Simulation summary

the reaction Co(CH2CHCH2)(CO)3* + H* → Co(CO)3* + CH3CHCH2* on Co(0001)
functional: rev-vdW-DF2
remark: this method missed its lab check; a ligand is bound by another atom than usual
activation barrier from the separately adsorbed reactants: 1.13 eV

amorphous Zr₂Al₂O₇ network, reaction Al-O + H2 → Al-H + H-O of one molecule with one Al-O bond, at a 1.73 Å scissile bond chosen as representative, where the attacked aluminum has 4 O ligands and the leaving oxygen binds 2 Al and 1 Zr at 117° and 130° to the bond
functional: rev-vdW-DF2 on r2SCAN+rVV10 geometries
remark: barely checked against measurements; a learned potential made the glass; other bonds change too; probably about 0.2 eV too low, to judge by coupled cluster on molecules; the search is unsure in glasses with a metal; includes the molecule's move from another atom, where it may react more easily; the attacked bond doesn't fully break
activation barrier (from the molecule's lowest state beside the bond): 0.96 eV

MoC (space group P-6m2), interstitial Ag
functional: RPBE on r2SCAN geometries
remark: not checked against measurements; it pushes an atom of C off its site
solution energy (against bulk Ag): 11.25 eV

Al(C₂H₅)Cl on the Al/Ru-terminated (110) surface of RuAl
functional: RPBE//rev-vdW-DF2
remark: the same calculation in rev-vdW-DF2 missed its lab check
formation energy (against Al(s), CH4(g), HCl(g) and H2(g)): -0.46 eV

amorphous form of In₂O₃, In atom (bonded to 5 O; 3.56 Å from the defect) at an O vacancy (charge +2; the missing O was bonded to 4 In; nearest metals In at 2.5 Å, In at 2.5 Å, In at 2.5 Å, In at 2.7 Å and In at 3.5 Å)
functional: HSE06 on r2SCAN geometries
remark: such values missed their lab check, which had only other elements; a learned potential made the glass
quadrupole coupling C_Q of ¹¹⁵In: 258 MHz

diamond(100)(2×1) with a single H on every dimer atom, etch step (*C)2(*CH)CH + HF(g) → (*C)2(*CH)CF + H2(g) (HF replacing H), in-plane cell area of 1.01 nm²
functional: transition-state theory on r2SCAN+rVV10
remark: this method missed its lab check on barriers
log10 of the rate of crossing the barrier in s⁻¹ (from the gas at 1 Torr, per free site, 25 °C): -56.3
log10 of the rate of crossing the barrier in s⁻¹ (from the gas at 1 Torr, per free site, 250 °C): -30.5
log10 of the rate of crossing the barrier in s⁻¹ (from the gas at 1 Torr, per free site, 600 °C): -16.5
log10 of the rate constant of crossing the barrier in s⁻¹ (from the adsorbed state, 25 °C): -50.7
log10 of the rate constant of crossing the barrier in s⁻¹ (from the adsorbed state, 250 °C): -23.9

gaseous BMe2(tBu)⁺, doublet, cation of: (tert-butyl)dimethylborane
functional: ωB97X-D3(BJ)
Hirshfeld charge on the B atom: 0.32 e
Hirshfeld charge on each methyl ligand: 0.09 e
Hirshfeld charge on the tert-butyl ligand: 0.50 e
Hirshfeld spin population on the B atom: 0.21
Hirshfeld spin population on each methyl ligand: 0.07
Hirshfeld spin population on the tert-butyl ligand: 0.66

wurtzite GaN co-doped with Zn (25% of cation sites) and Sn (25% of cation sites), 0 GPa, Ga₂₄Zn₁₂Sn₁₂N₄₈ quasirandom supercell, single configuration
functional: hybrid DFT (HSE06)
remark: not checked against measurements
static permittivity perpendicular to c (at fixed strain): 10.85
static permittivity along c (at fixed strain): 12.02

post-reaction complex for the gas-phase ligand metathesis TiHI₃ + SiH₄ → TiH₂I₂ + SiH₃I, multiplicity = 1
functional: ωB97X-D3(BJ)
entropy at 298 K and 1 bar relative to the separated reactants: -121.4 J/(mol K)
total Hirshfeld charge on the first reactant's atoms: -0.07 e

Al₂O₃ on InGaZn₄O₇ (both amorphous), O atom (bonded to 2 Al at 1.81 to 1.92 Å and 2 Zn at 1.98 to 2.17 Å; 3.4 Å from the defect's centre; at the interface) at N on O's site with added H (charge 0; 1.7 Å into the amorphous InGaZn4O7 from the interface) in a stack
functional: PBEsol ΔSCF on HSE06 geometries
remark: atoms' shifts narrowly missed their lab check; one small model of the interface
core-level O 1s binding-energy shift (relative to the mean line inside the atom's own layer without the defect): 0.01 eV
initial-state part of the O 1s shift (relative to the mean line inside the atom's own layer without the defect): 0.60 eV
final-state (screening) part of the O 1s shift (relative to the mean line inside the atom's own layer without the defect): -0.59 eV

near-interface interstitial H atom in the HfO₂-on-GaN(0001) stack, a-HfO₂ on Ga-face GaN(0001), interface 1, 1.0 Å into the a-HfO₂, 1 O neighbours for q = +1, 2 Hf for q = -1
functional: HISS
remark: one site in one model; the H stays a proton, with its electrons on the stack's own atoms; not converged with the cell's size; the same calculation in HSE06 missed its lab check
effective correlation energy U (charge 0): -2.75 eV

wurtzite GaN, Nᵢ–S_N complex, most stable configuration of each charge state
functional: hybrid DFT (HSE06)
remark: the pair may not be bound; not checked against measurements
relaxation volume (charge +1, Fermi level at the valence band top): 20.8 Å³
relaxation volume (charge +1, Fermi level at the conduction band bottom): 26.9 Å³
slope of the formation energy with tensile biaxial strain in the (001) plane (charge +1, Fermi level at the valence band top): -425 meV/%
slope of the formation energy with tensile strain under uniaxial stress along [100] (charge +1, Fermi level at the valence band top, minimum over orientations): -218 meV/%
slope of the formation energy with tensile strain under uniaxial stress along [100] (charge +1, Fermi level at the valence band top, maximum over orientations): -65 meV/%